Computed values

Crystal & System & Functional & Remark & Result \\
\hline
H transport along the coincidence interface of Mo(110) with β-Si3N4(0001) & commensurate 15:2 interface supercell, rotated 19.5°, Si3N4 strained 3.6%/1.5% & DFT-PBEsol & the same calculation in r2SCAN missed its lab check; an idealized interface & migration barrier of the interstitial H (along [-111]) 1.11 eV; migration barrier of the interstitial H (along [1-12]) 0.83 eV \\
lattice diffusion of H in Cu & - & rev-vdW-DF2 & the same calculation in r2SCAN missed its lab check & migration barrier of the interstitial H 0.32 eV \\
H diffusion along the coincidence interface of Cu(111) with C-terminated 3C-SiC(-1-1-1) & commensurate 13:9 interface supercell, rotated 13.9°, SiC strained -1.4%/-1.4% & RPBE & the same calculation in r2SCAN missed its lab check; an idealized interface & migration barrier of the interstitial H (along [-101]) 0.51 eV; migration barrier of the interstitial H (along [1-21]) 0.51 eV \\
lattice diffusion of H in Ir & - & r²SCAN+rVV10 & the same calculation in r2SCAN missed its lab check & migration barrier of the interstitial H 0.33 eV \\